Computed values

* GaNi2Ti2 [P4/mbm, #127], (101) face, 9.6 Å thick layer: r²SCAN+rVV10 surface energy per unit area 2.4 J/m²
* InMgCsAs2 [C2/m, #12], (010) face, 8.8 Å thick layer: r²SCAN ionisation energy 3.8 eV
* GaInAg2Y4 [R-3m, #166], (11-20) face, 12.8 Å thick layer: r²SCAN+D3(BJ)-ATM WF 3.6 eV
* Ge9Si5 [Cm, #8], neutral Si-on-Ge antisite defect (site 8 of 9), 42-atom supercell: HSE06 calculated largest eigenvalue gap in the neighborhood of the Fermi level 1.030 eV, calculated occupied-unoccupied gap 1.030 eV
* Ga2Ag2Mg2Ba [R-3m, #166], (11-20) face, 11.3 Å thick layer: HISS calculated VBM–CBM gap 0.0 eV
* Ra3Mg2Sb4 [C2/m], Bi substituting for Sb (3-fold site), 1 in 16: PBEsol substitution energy 0.3 eV
* ZrHf2C3 [I4/mmm, #139], (100) face, 9.8 Å thick layer: r²SCAN surface energy per unit area 3.7 J/m²
* AlCu5Pt6 [Cmmm, #65]: HSE06 calculated VBM–CBM gap 0.0 eV
* Ni5AuTe8 [I-4m2, #119], Co on the Ni site (4-fold site), 1 in every 10 substituted: HISS DOS near EF (about ±0.4 eV) 0.427 states/eV per atom
* Sn4Ti6Hf [R-3m, #166], (10-11) face, 4.8 Å thick layer: PBEsol DOS near EF (about ±0.2 eV) 0.943 states/eV per atom
* Ni8ZnSi2 [Immm], (001) surface, 5.3 Å film: r²SCAN average distance from each atom to its closest neighbor 2.321 Å, distance between the top and bottom atomic planes of the slab 3.818 Å, smallest interatomic separation 2.258 Å
* Sn2Ge13Si [Cm]: PBEsol (remark: doubtful: it relaxed to a cell whose proportions differ from the given one's by over 8%) DOS near EF (about ±0.4 eV) 0.068 states/eV per atom
* MoW2 [I4/mmm, #139], (110) face, 11.1 Å thick layer: LDA WF 5.0 eV
* ZnAlMn2 [P4/mmm, #123]: r²SCAN lattice constant c 3.674 Å, theoretical density 6.172 g/cc, average distance from each atom to its closest neighbor 2.660 Å, mean interatomic distance between aluminum and its 12 nearest neighbouring atoms 2.681 Å, mean interatomic distance between zinc and its 12 nearest neighbouring atoms 2.681 Å
* Sn6AsTe3S2 [C2/m, #12], (010) face, 6.4 Å thick layer: r²SCAN+SOC calculated VBM–CBM gap 0.0 eV
* GdPt2In, (10-10) film, about 8 Å thick: PBEsol DOS near EF (about ±0.2 eV) 0.668 states/eV per atom, spin polarization P close to the Fermi level -21.85 %, maximum atom-resolved spin moment 6.923 μB
* PdNiCo8Fe3 [Cm, #8]: SCAN+rVV10 (remark: doubtful: it includes the strain energy of another functional's geometry) mixing energy relative to Fe3Co8Ni2 and Fe3Co8Pd2 in the C2/m structure 2.208 meV atom⁻¹
* Zn2InSb2 [P-3m1], (11-20) surface, 8.6 Å film: HSEsol+SOC calculated VBM–CBM gap 0.0 eV
* Ti2HfMg3N6 [C2/m, #12], (010) face, 9.2 Å thick layer: r²SCAN conduction band minimum below the vacuum level 3.2 eV
* Ga2ZnCuLa [I-4m2, #119]: LDA (remark: doubtful: it includes the strain energy of another functional's geometry) enthalpy of formation -0.5 eV atom⁻¹
* CuPd2 [I4/mmm, #139], (110) face, 9.6 Å thick layer: PBEsol WF 5.1 eV
* In3Au6BiSb2 [Cm]: SevenNet-l3i5 (machine-learned potential) bulk modulus B0 71 GPa
* nickel(II) stannate [R-3, #148]: r²SCAN a-axis lattice constant 5.258 Å, lattice constant c 13.94 Å, theoretical density 6.728 g/cc, average distance from each atom to its closest neighbor 2.040 Å, smallest interatomic separation 2.036 Å
* Co2LaP2 [P4/nmm, #129], (100) face, 6.0 Å thick layer: r²SCAN (remark: doubtful) surface energy per unit area 1.3 J/m²
* Ga2In2STe5 [Cm, #8], (010) face, 8.3 Å thick layer: r²SCAN conduction band minimum below the vacuum level 4.0 eV
* SnPb4S5 [R-3m, #166], (11-20) face, 8.3 Å thick layer: r²SCAN conduction band minimum below the vacuum level 3.2 eV
* lanthanum orthotantalate [C2/c, #15]: HSE06 calculated VBM–CBM gap 5.6 eV
* Ga3InPAs3 [R3m, #160], Pb on the In site, 1 in every 4 substituted: MS0 (remark: doubtful: it includes the strain energy of another functional's geometry) substitution energy 1.5 eV
* PtTiO4 [I41md, #109]: HSE12+SOC calculated VBM–CBM gap 2.9 eV
* La2GdO3, (10-10) film, ca. 9 Å thick, in the ordered crystal's own setting, outermost La sites occupied by Lu: HSEsol maximum atom-resolved spin moment 6.994 μB
* NiCa2Te4O10Cl2 [P-1, #2], neutral O vacancy (site 5 of 5), 38-atom supercell: r²SCAN net spin magnetic moment per cell 4 μB, maximum atom-resolved spin moment 1.639 μB
* Ni2RhBa2 [R-3m, #166], (11-20) face, 4.2 Å thick layer: PBEsol average distance from each atom to its closest neighbor 2.475 Å, distance between the top and bottom atomic planes of the slab 2.815 Å, smallest interatomic separation 2.366 Å